Computed values

* SrSc2O2 (Pmmn, #59): r2SCAN density 3.41 g/cm³, energy above competing phases 78 meV/atom, cohesive energy 5.60 eV/atom, states at Fermi level 0.49 per eV per atom
* LuNbO3 (Pnma, #62): r2SCAN density 8.51 g/cm³, energy above competing phases -36 meV/atom, cohesive energy 7.14 eV/atom
* Gd2Mg2O5 (P21/m): r2SCAN density 6.30 g/cm³, energy above competing phases 64 meV/atom, cohesive energy 6.18 eV/atom
* MnF3 (P6/m): r2SCAN+U+rVV10 density 3.00 g/cm³, energy above competing phases 35 meV/atom [measured: MnF3 (triclinic, distorted rhombohedral, P-1): density 3.66 g/cm³ (powder, X-ray diffraction)]
* Cu3ZrO5 (P-1, #2): r2SCAN density 6.13 g/cm³, energy above competing phases 82 meV/atom, cohesive energy 5.19 eV/atom
* Zn2N (P-6m2, #187): r2SCAN density 6.30 g/cm³, energy above competing phases 30 meV/atom, cohesive energy 2.57 eV/atom, states at Fermi level 0.06 per eV per atom
* Bi2PtO6 (P42/mnm): r2SCAN+rVV10 density 9.57 g/cm³, energy above competing phases 120 meV/atom, cohesive energy 4.09 eV/atom, states at Fermi level 0.22 per eV per atom
* BaLaV2O6 (P42/mmc, #131): r2SCAN+U density 6.49 g/cm³, energy above competing phases 28 meV/atom
* LaNbS4 (P21/c, #14): r2SCAN+rVV10 density 4.43 g/cm³, energy above competing phases 117 meV/atom, cohesive energy 5.47 eV/atom
* CrMn2SiC (Cmcm): r2SCAN density 6.00 g/cm³, cohesive energy 4.60 eV/atom, states at Fermi level 0.492 per eV per atom
* LiAlMo4O8 (F-43m, #216): r2SCAN+U density 5.62 g/cm³, energy above competing phases 45 meV/atom
* SiSeF8 (P-1, #2): r2SCAN+rVV10 density 3.21 g/cm³, energy above competing phases 12 meV/atom, cohesive energy 4.07 eV/atom
* K2Na2Li2Co2O5 (P42/mnm): r2SCAN+U density 2.96 g/cm³, energy above competing phases 124 meV/atom
* PdZrF8 (Pc): r2SCAN+rVV10 density 4.76 g/cm³, cohesive energy 4.43 eV/atom
* W2Mo2Mn (C2/m, #12): r2SCAN density 13.26 g/cm³, energy above competing phases 85 meV/atom, cohesive energy 6.01 eV/atom, states at Fermi level 0.55 per eV per atom
* Co2Zn3 (P4132, #213): r2SCAN density 8.40 g/cm³, energy above competing phases -23 meV/atom, cohesive energy 2.84 eV/atom, states at Fermi level 0.46 per eV per atom
* ordered RhSb0.75As0.25 (Pm, #6): r2SCAN density 9.87 g/cm³, cohesive energy 4.54 eV/atom, states at Fermi level 0.399 per eV per atom
* molybdenum monosulfide (R-3m, #166): r2SCAN+rVV10 density 5.94 g/cm³, energy above competing phases 235 meV/atom, cohesive energy 5.05 eV/atom, states at Fermi level 0.68 per eV per atom
* AlMo3N5 (Cmc21, #36): r2SCAN density 6.98 g/cm³, energy above competing phases 42 meV/atom, cohesive energy 5.69 eV/atom
* ZrTcBN (Cmcm): r2SCAN density 8.12 g/cm³, energy above competing phases 34 meV/atom, cohesive energy 6.90 eV/atom, states at Fermi level 0.38 per eV per atom
* ThVN3 (R3m, #160): r2SCAN density 9.10 g/cm³, cohesive energy 6.44 eV/atom
* Cu2SiO3 (Cmc21): r2SCAN density 4.71 g/cm³, energy above competing phases 149 meV/atom, cohesive energy 5.11 eV/atom
* ZnBe3Mo4N8 (Cm, #8): PBEsol density 6.69 g/cm³, energy above competing phases 40 meV/atom
* AuSnF3 (I4/mmm): r2SCAN+rVV10 density 8.28 g/cm³, energy above competing phases 272 meV/atom, cohesive energy 3.83 eV/atom
* BiTa2S7 (P21/m): r2SCAN+rVV10 density 6.27 g/cm³, energy above competing phases 62 meV/atom, cohesive energy 4.89 eV/atom, states at Fermi level 0.15 per eV per atom
* Ta3Bi5 (P4/mmm, #123): r2SCAN+rVV10 density 12.33 g/cm³, energy above competing phases 339 meV/atom, cohesive energy 4.38 eV/atom, states at Fermi level 0.68 per eV per atom
* FeHgSn2 (P-3m1): r2SCAN density 8.98 g/cm³, energy above competing phases 190 meV/atom, cohesive energy 2.72 eV/atom, states at Fermi level 0.55 per eV per atom
* CoGaSn2Sb3 (Pmmm, #47): r2SCAN+rVV10 density 7.38 g/cm³, energy above competing phases 179 meV/atom, cohesive energy 3.28 eV/atom, states at Fermi level 0.41 per eV per atom
* MgNb2RuSe6 (Pmn21, #31): r2SCAN+rVV10 density 6.55 g/cm³, energy above competing phases 78 meV/atom, cohesive energy 4.75 eV/atom, states at Fermi level 0.19 per eV per atom
* Mn8Si (P21/m, #11): r2SCAN density 6.48 g/cm³, energy above competing phases 35 meV/atom, cohesive energy 3.48 eV/atom, states at Fermi level 0.54 per eV per atom
* Mn4GaGe (P4/nmm, #129): r2SCAN density 7.16 g/cm³, energy above competing phases 20 meV/atom, cohesive energy 3.44 eV/atom, states at Fermi level 0.54 per eV per atom
* Mn4Pt2Si (Pmmm, #47): r2SCAN density 10.02 g/cm³, energy above competing phases 123 meV/atom, cohesive energy 4.60 eV/atom, states at Fermi level 0.50 per eV per atom